Simulation summary

r²SCAN gives a Ga atom (bonded to 5 O; 2.90 Å from the defect) at an O vacancy (charge +2; the missing O was bonded to 2 In and 1 Ga; nearest metals Ga at 2.0 Å, In at 2.3 Å, In at 2.6 Å, Ga at 2.9 Å and Ga at 3.7 Å) in amorphous In-Ga oxide (In:Ga = 2:1) (remark: not checked against measurements; a learned potential made the glass; without the cell's charged background, about 0.2 eV higher per unit of positive charge; with the core hole its sign may differ) an initial-state gallium 1s core-electron binding energy minus its mean value in the film without defects of 0.22 eV and a defect-induced initial-state shift in the Ga 1s binding energy of the same atom of 0.08 eV.